DFT-r2SCAN run on ordered Hf0.5Zr0.5O2 in Pc, Y_Hf–Mg_Hf pair, polar orthorhombic phase, Hf and Zr in alternate (001) planes, charge -1, atom: Mg with 7 O at 1.98 to 2.38 Å, part of the defect finished: QTAIM atomic charge of Mg in the ground state = 1.70 e
DFT-r2SCAN run on rhombohedral perovskite LaAlO3, Si_Al–Mg_Al pair, charge 0, atom: Mg with 6 O at 1.99 to 2.06 Å, part of the defect finished: QTAIM atomic charge of Mg in the ground state = 1.66 e
DFT-r2SCAN run on h-BN in P63/mmc, C on B's site next to Mg on B's site, at the measured lattice, charge 0, atom: Mg with 4 N at 1.88 to 2.20 Å, part of the defect finished: QTAIM atomic charge of Mg in the ground state = 1.61 e
r²SCAN on r²SCAN+rVV10 geometries run on clean MgO(100) surface, surface Mg atom (bonded to 5 O, and to N of the adsorbate; 0.2 Å above the adsorbate-free surface's top heavy atom; one of 3 alike) beside intact adsorbed Sn(NMe2)4, surface coverage 0.71 nm⁻² finished: atoms-in-molecules (AIM) charge on Mg in the ground state = 1.68 e, Bader charge on core-ionised Mg, counting the hole's positive charge = 2.26 e